Simulation summary

Compound, Symmetry, System, Method, Remark, Result
Sr2SiS4, "Pnma, No. 62", -, r2SCAN+rVV10, -, E_form -1.80 eV/atom
EuGdCuO4, I4mm, -, r2SCAN+U+rVV10, -, theoretical Eg 0.65 eV
LaMg11Hg, C2/m, -, BEEF-vdW, -, density 3.21 g/cm^3; density of states at the Fermi level 0.39 per eV per atom
SrAlSiN3, "Cc, No. 9", -, DFT (r2SCAN), -, E_form -1.47 eV/atom
Ti2NCl2, "P-3m1, No. 164", -, DFT (r2SCAN), -, volume per atom 15.8 A^3/atom
B4PF9, "Pnma, No. 62", -, hybrid DFT (HSE06), -, theoretical Eg 7.27 eV
Y5GeTe4, "I4/m, No. 87", -, r2SCAN+rVV10, -, elongation of the equilibrium crystal shape 1; particle flatness (Wulff model) 1.03; percentage area of the main crystallographic form in the equilibrium habit 45 %; average surface energy of the equilibrium crystal shape 0.68 J/m2; formation energy of a 5 nm nanoparticle -1.370 eV/atom; ECS sphericity 0.84
(110)-oriented Cu3VTe2Se2 surface, "Cmm2, No. 35", -, DFT (r2SCAN), may be polar, γ_surf 0.55 J/m2
PdAg6, R-3m, -, DFT (r2SCAN), -, volume per atom 17.0 A^3/atom
Y3ThBi4, "Cmmm, No. 65", -, r2SCAN+rVV10, -, E_form -1.05 eV/atom
HgGa2Se3, "P21/m, No. 11", "neutral vacant Se site, Se-rich", r2SCAN+D4, -, defect formation energy 1.34 eV
Ba2Sr5Ca5, "C2/m, No. 12", -, DFT (r2SCAN), -, density 2.42 g/cm^3; energy relative to competing phases 42 meV atom⁻¹; energy of cohesion 1.92 eV/atom; density of states at the Fermi level 1.40 per eV per atom
Ni3RuGe2, "Pmc21, No. 26", -, DFT (r2SCAN), -, E_form -0.24 eV/atom
BaLa2Te4, "Pnma, No. 62", -, DFT (r2SCAN), -, theoretical Eg 1.26 eV
Zn7Pd(O2)8, R-3, -, DFT (r2SCAN), -, volume per atom 9.8 A^3/atom
(10-11)-oriented 312 MAX phase Ti3GeC2 surface, -, -, DFT (r2SCAN), -, γ_surf 2.23 J/m2